[r²SCAN+rVV10] Mg4ZnO5 [I4/m]: density = 4.32 g/cm³, energy above competing phases = 13 meV/atom, cohesive energy = 5.06 eV/atom